Compound & Space group & System & Theory & Result \\
\hline
tetragonal dihafnium silicide & I4/mcm & - & WC & electronic DOS in a window of about ±0.2 eV centered on the Fermi energy 0.416 states/eV per atom \\
cubic Ta5 Ti3 & Im-3m & - & PBEsol & electronic DOS in a window of about ±0.2 eV centered on the Fermi energy 1.739 states/eV per atom; G_VRH 42.19 GPa; Young's modulus (Voigt–Reuss–Hill average) 116.9 GPa; second-order elastic constant C11 213.3 GPa; second-order elastic constant C12 147.9 GPa; second-order elastic constant C44 50.03 GPa \\
Hf2TiNiSi4 & Pmm2 & - & r²SCAN & electronic DOS in a window of about ±0.2 eV centered on the Fermi energy 0.417 states/eV per atom \\
WZn7 & I4/mmm & on the lattice of WNi7 & r²SCAN & electronic DOS in a window of about ±0.2 eV centered on the Fermi energy 0.169 states/eV per atom \\
MoSi2-type Ti2Pd & I4/mmm & shear strain of +0.75% between the [100] and [001] directions & r²SCAN & electronic DOS in a window of about ±0.2 eV centered on the Fermi energy 0.590 states/eV per atom; average band velocity magnitude at E_F 4.500 10⁵ m/s; elastic strain energy 0.264 meV/atom; τ 0.669 GPa \\
tetragonal Mo1 Rh1 & P4/mmm & biaxially strained by -0.8% in the (001) plane & r²SCAN & electronic DOS in a window of about ±0.2 eV centered on the Fermi energy 0.496 states/eV per atom; average band velocity magnitude at E_F 7.633 10⁵ m/s; elastic strain energy 3.100 meV/atom; half-trace of the in-plane stress tensor (compression negative) -4.117 GPa \\
rhombohedral Ag4 In2 Sn1 & R-3m & - & rMS-RPBEl & electronic DOS in a window of about ±0.2 eV centered on the Fermi energy 0.339 states/eV per atom \\
C15 TaCo2 & Fd-3m & - & PBEsol+SOC & electronic DOS in a window of about ±0.2 eV centered on the Fermi energy 1.453 states/eV per atom; highest spin moment of any atom 0.365 μ_B; highest atom-resolved orbital moment m_L in absolute value 0.029 μ_B \\
tetragonal Ce1 Cu2 Si2 & I4/mmm & pressure: 4 GPa & PBEsol & electronic DOS in a window of about ±0.2 eV centered on the Fermi energy 1.156 states/eV per atom \\
ZnAu2Ga & P63/mmc & at 5 GPa & PBEsol & electronic DOS in a window of about ±0.2 eV centered on the Fermi energy 0.190 states/eV per atom \\
orthorhombic B2 Ni2 Y1 & Fddd & - & PBEsol & electronic DOS in a window of about ±0.2 eV centered on the Fermi energy 0.543 states/eV per atom \\
Pd6Pt & C2/m & - & optB86b-vdW & electronic DOS in a window of about ±0.2 eV centered on the Fermi energy 2.127 states/eV per atom \\
tetragonal Pt4 Sc5 Sn1 & P4/mmm & uniaxial strain ∥ [100]: +1.6% & SCAN & electronic DOS in a window of about ±0.2 eV centered on the Fermi energy 0.540 states/eV per atom \\
CsCl-type lead(II) telluride & - & - & r²SCAN & electronic DOS in a window of about ±0.2 eV centered on the Fermi energy 0.549 states/eV per atom; average band velocity magnitude at E_F 5.681 10⁵ m/s \\
tetragonal Cu1 Pd5 Ti2 & I4/mmm & - & GAM & electronic DOS in a window of about ±0.2 eV centered on the Fermi energy 1.126 states/eV per atom; spin polarisation near the Fermi level 81.52 %; highest spin moment of any atom 0.508 μ_B \\
tetragonal Al5 Cu2 Ni2 Rh1 & P4mm & - & LDA & electronic DOS in a window of about ±0.2 eV centered on the Fermi energy 0.347 states/eV per atom \\